Calculated properties

r²SCAN+rVV10 run on (0001) surface of 4H-polytype SiC after F displaces 3.1 OH per nm² from an adlayer of one OH on each top Si, periodic surface cell, 0.98 nm² in area (remark: from a provisional projection; on the hexagonally stacked one of this polytype's two terraces; the starting surface has a lower form) finished: mean ICOHP of the intact back bonds to C before the modification (surface Si bonded to 1 F of the added atoms) = -7.24 eV, mean ICOHP of the intact back bonds to C after the modification (surface Si bonded to 1 F of the added atoms) = -7.37 eV
rev-vdW-DF2 run on 2-atom W cluster on α-SiO2(101) (cristobalite) with a surface F density of 4.9 nm⁻², unreacted adsorbed state (remark: the same calculation in r2SCAN+rVV10 missed its lab check; rests on an intact structure that is metastable against reacting with the surface; the flat form isn't level) finished: energy of the heaped or upright form less the flat-lying form = 0.79 eV